| Formula | Space group | Theory | Result |
|---|---|---|---|
| Ba$_2$O$_6$ReTm | Fm$\bar{3}$m | r2SCAN meta-GGA | number of electrons in occupied 2p states per O atom 5.0; barycentre of the filled part of the O 2p band referenced to the Fermi energy -4.40 eV |
| Ga$_6$MnTb$_2$ | Fm$\bar{3}$m | r2SCAN meta-GGA | number of electrons in occupied 5d states per Tb atom 2.3; barycentre of the filled part of the Tb 5d band referenced to the Fermi energy -2.71 eV; number of electrons in occupied 3d states per Mn atom 5.8; barycentre of the filled part of the Mn 3d band referenced to the Fermi energy -2.57 eV; number of electrons in occupied 4s states per Ga atom 1.1; barycentre of the filled part of the Ga 4s band referenced to the Fermi energy -6.53 eV |